First-principles data

InAlP₂:Sn (P-4m2, [Sn] = 6.8×10²⁰ cm⁻³, 6.25% of Al sites), atomically ordered alloy, neutral dopants on a regular lattice, r2SCAN cell of the dopant-free crystal, SOC off
functional: LAK on r²SCAN geometries
remark: not checked against measurements
energy of the electron valley a fraction 0.21 from Γ toward Z, referenced to the CBM, undoped host: 0.137 eV
Δ(E_valley − E_CBM) on doping for the conduction valley at fraction 0.21 from Γ toward Z: -0.040 eV
height of the R conduction valley above the conduction band minimum, undoped host: 0.323 eV
change in the R-point conduction valley energy measured from the band edge due to doping: 0.019 eV